Calculations on ZrP2Se7 (Fddd) with r²SCAN+rVV10 shifted to the HSE06 gap yield a refractive index at 589 nm (along a) of 3.05, a refractive index at 589 nm (along b) of 3.15 and a refractive index at 589 nm (along c) of 3.35. Calculations on KTlSiF6 (P312) with r²SCAN shifted to the HSE06 gap yield a refractive index at 589 nm (across c) of 1.48 and a refractive index at 589 nm (along c) of 1.47. With r²SCAN shifted to the HSE06 gap, we obtain for Na2PdF6 (P321) a refractive index at 589 nm (across c) of 1.60 and a refractive index at 589 nm (along c) of 1.58. Calculations on Li2AgZrF8 (I-4) with r²SCAN shifted to the HSE06 gap yield a refractive index at 589 nm (across c) of 1.71 and a refractive index at 589 nm (along c) of 1.69. With r²SCAN shifted to the HSE06 gap, we obtain for SrY2IrO6 (P2_1/c) a refractive index at 589 nm (nearly perpendicular to the ab plane) of 1.99, a refractive index at 589 nm (along b) of 2.12 and a refractive index at 589 nm (at 10° from a) of 2.33. Calculations on Rb2Sn(IO3)6 (R-3) with r²SCAN shifted to the HSE06 gap yield a refractive index at 589 nm (across c) of 1.98 and a refractive index at 589 nm (along c) of 2.07. Calculations on Na2(BrO3)(ClO3) (P21) with r²SCAN shifted to the HSE06 gap yield a refractive index at 589 nm (at 45° from c) of 1.68, a refractive index at 589 nm (along b) of 1.69 and a refractive index at 589 nm (at 44° from a) of 1.70. Calculations on La4Ti3O12 (R-3) with r²SCAN shifted to the HSE06 gap yield a refractive index at 589 nm (across c) of 2.34 and a refractive index at 589 nm (along c) of 2.22.